r²SCAN+rVV10 gives a free-standing HfO$_{2}$ slab (parent phase: polar orthorhombic Pca21, orientation: (010), cation layers: 6) (polar axis c, with 1 H2O taken up on each face per 26 Å² cell) (remark: not checked against measurements; sensitive to the arrangement of H) a magnitude of the vacuum-level step across the film of 0.01 eV and an ionisation potential shift relative to the clean slab (measured from the bulk valence band maximum, averaged over the two faces) of -0.88 eV.